Simulation summary

Crystal  Symmetry  Theory  Result
Ba5Ag3  I4/mcm  r2SCAN meta-GGA  mean atoms-in-molecules (AIM) charge on Ba 0.89 e; mean atoms-in-molecules (AIM) charge on Ag -1.48 e
intermetallic Mg4IrZn2  R-3m  r2SCAN meta-GGA  mean atoms-in-molecules (AIM) charge on Mg 1.52 e; mean atoms-in-molecules (AIM) charge on Ir -2.87 e; mean atoms-in-molecules (AIM) charge on Zn -1.60 e
F8Ge2Mo  P-1  r²SCAN+U+rVV10  mean atoms-in-molecules (AIM) charge on Ge 1.57 e; mean atoms-in-molecules (AIM) charge on Mo 2.64 e; mean atoms-in-molecules (AIM) charge on F -0.72 e
K2PmErTe4 (potassium promethium erbium telluride)  P2/m  r²SCAN+rVV10  mean atoms-in-molecules (AIM) charge on K 0.79 e; mean atoms-in-molecules (AIM) charge on Pm 1.78 e; mean atoms-in-molecules (AIM) charge on Er 1.82 e; mean atoms-in-molecules (AIM) charge on Te -1.29 e
CuRhSe4  C2/m  r2SCAN meta-GGA  mean atoms-in-molecules (AIM) charge on Cu 0.44 e; mean atoms-in-molecules (AIM) charge on Rh 0.31 e; mean atoms-in-molecules (AIM) charge on Se -0.19 e
hcp Ar  P63/mmc  r²SCAN+rVV10  mean atoms-in-molecules (AIM) charge on Ar 0.00 e
YIrAsO  P4/nmm  r2SCAN meta-GGA  mean atoms-in-molecules (AIM) charge on Y 2.13 e; mean atoms-in-molecules (AIM) charge on Ir -0.53 e; mean atoms-in-molecules (AIM) charge on As -0.17 e; mean atoms-in-molecules (AIM) charge on O -1.43 e
intermetallic ScZr2Rh2  Cmcm  r2SCAN meta-GGA  mean atoms-in-molecules (AIM) charge on Sc 1.49 e; mean atoms-in-molecules (AIM) charge on Zr 0.99 e; mean atoms-in-molecules (AIM) charge on Rh -1.74 e